When trigonal NiBiTeO₆ (P3̄1c) is calculated with r²SCAN+U (remark: has imaginary modes; may be too low, without LO-TO splitting), the max. phonon frequency is 677 cm⁻¹.